First-principles data

* GeBiTe2Se (C2): HSE06+D3(BJ) (remark: doubtful: it includes the strain energy of another functional's geometry) energy relative to the composition-weighted average of GeBiTe₃ and GeBiSe₃ in their P3̄1m forms 9.218 meV atom⁻¹
* Bi₂Ge₂Se₅Te (Cm, #8): HSE06+D3(BJ) (remark: doubtful: it includes the strain energy of another functional's geometry) energy relative to the composition-weighted average of GeBiTe₃ and GeBiSe₃ in their P3̄1m forms 3.386 meV atom⁻¹
* Bi₂Ge₂Se₃Te₃ (Cm, #8): Hartree-Fock+SOC (remark: doubtful: it includes the strain energy of another functional's geometry) energy relative to the composition-weighted average of GeBiTe₃ and GeBiSe₃ in their P3̄1m forms 6.893 meV atom⁻¹